DFT results

ordered In0.8Al0.2P0.6As0.4 (space group #160) / PET-OMat-S (machine-learned potential) / Hill shear modulus: 30.26 GPa / modulus of elasticity (Hill average): 77.12 GPa / elastic tensor component C11: 102.0 GPa / elastic tensor component C12: 36.50 GPa / elastic tensor component C13: 30.49 GPa / elastic tensor component C33: 113.5 GPa
Cd2HgSe2S (space group P3m1) / PBEsol (remark: doubtful: the k-mesh, or the interpolation on it, may be too coarse) / Hill shear modulus: 14.26 GPa / modulus of elasticity (Hill average): 39.34 GPa / elastic tensor component C11: 77.38 GPa / elastic tensor component C12: 46.44 GPa / Poisson's ratio from the Hill-averaged bulk and shear moduli: 0.380 / isotropic aggregate VP: 3.424 km/s
GeC7 (space group #215) / r²SCAN / Hill shear modulus: 329.9 GPa / modulus of elasticity (Hill average): 744.0 GPa / mixing energy relative to Ge and C in the Fd-3m structure: 703.6 meV per atom / Poisson's ratio from the Hill-averaged bulk and shear moduli: 0.128 / theoretical Vickers hardness (Hv, empirical model): 49.81 GPa / isotropic aggregate VP: 13.02 km/s
Mg3Cd3Se4S2 (space group #8) / MACE-MPA-0 (machine-learned potential) / Hill shear modulus: 15.59 GPa / modulus of elasticity (Hill average): 41.94 GPa / highest phonon frequency at q = 0 for the cell used in the calculation: 296.7 cm-1 / mixing enthalpy with respect to P3m1 MgCdS2 and P3m1 MgCdSe2: 2.463 meV per atom / Poisson's ratio from the Hill-averaged bulk and shear moduli: 0.345 / isotropic aggregate VP: 4.062 km/s
ordered PbS0.8Se0.2 (space group #71) / PBE / Hill shear modulus: 29.19 GPa / modulus of elasticity (Hill average): 73.65 GPa / Poisson's ratio from the Hill-averaged bulk and shear moduli: 0.262 / isotropic aggregate VP: 3.483 km/s / transverse wave speed cT in a polycrystalline solid: 1.979 km/s
ordered CdTe0.75Se0.25 (space group #215) / bond-order (force field) / Hill shear modulus: 17.70 GPa / modulus of elasticity (Hill average): 46.35 GPa / mixing enthalpy with respect to F-43m CdTe and F-43m CdSe: 9.449 meV per atom / Poisson's ratio from the Hill-averaged bulk and shear moduli: 0.309 / isotropic aggregate VP: 3.307 km/s / transverse wave speed cT in a polycrystalline solid: 1.739 km/s
ordered K2LiAs0.5P0.5 (space group #38) / PET-OMat-S (machine-learned potential) / Hill shear modulus: 9.88 GPa / modulus of elasticity (Hill average): 24.71 GPa / highest phonon frequency at q = 0 for the cell used in the calculation: 493.9 cm-1 / mixing enthalpy with respect to Cmcm K2LiAs and Cmcm K2LiP: 0.413 meV per atom
ordered Sn0.25Ge0.5Si0.25O2 (space group #35) / SevenNet-l3i5 (machine-learned potential) / Hill shear modulus: 125.8 GPa / modulus of elasticity (Hill average): 315.4 GPa